crystal & system & functional & remark & ¹⁷O Fermi contact term [MHz] & A_dip(¹⁷O) (A∥ = A_iso + 2A_dip) [MHz] & ¹⁷O quadrupolar coupling constant C_Q [MHz] & η_EFG & Voronoi spin population of the atom [electrons] & PAW-sphere s spin population of the atom [electrons] \\
\hline
monoclinic hafnium oxide & Lu substitutional on Hf, charge 0, spin 1/2, about C1 symmetry, nucleus: O with 2 Hf at 2.00 to 2.09 Å and 1 Lu at 2.14 Å, 2.86 Å from the atom with the most spin & HSE & a lower, rearranged state exists & -4.34 & -4.21 & 1.03 & 0.19 & 0.023 & 0.001 \\